DFT results

With PBEsol on HSE06 geometries, we obtain for Tc on Al's site in wurtzite AlN (P63mc) (charge -1, spin 5/2, about C3v symmetry, nucleus: Al with 4 N at 1.84 to 1.91 Å, 3.12 Å from the atom with the most spin, mean of 6 alike) an e²qQ/h of ²⁷Al of -4.05 MHz and a spin-up minus spin-down electron count in the atom's Voronoi cell of 0.039 electrons.

With r2SCAN on HSE06 geometries, we obtain for a Mg–Y defect pair (Mg_Al–Y_Al) in corundum (aluminium oxide) (charge 0, spin 1/2, about C1 symmetry, nucleus: Al with 6 O at 1.85 to 1.96 Å, 1.96 Å from the atom with the most spin) an e²qQ/h of ²⁷Al of 4.43 MHz and a spin-up minus spin-down electron count in the atom's Voronoi cell of 0.000 electrons.